Co3CuAl3 (space group R3m) (+3% uniaxial strain along [0001], other dimensions held) was studied in HSE06, where its calculated bandgap equals 0.00 eV.
hexagonal V4PbC2As (space group P-6m2) (in the unit cell of V4GaC2As) was studied in PBEsol, where its C33 equals 411.2 GPa, its C44 equals 150.3 GPa, its Poisson's ratio (Hill) equals 0.293, its vL (polycrystal) equals 6.960 km/s, its transverse elastic wave velocity in the polycrystal equals 3.764 km/s and its elastic-constant Debye temperature TD equals 552.8 K.
tetragonal Ca2HfTiO6 (space group I4/m) was studied in r2SCAN, where its mean atomic volume equals 12.0 A^3/atom.
Within SevenNet-0 (machine-learned potential), monoclinic MgHg2S3 (space group Cc) is found to have a bulk modulus B0 of 49 GPa.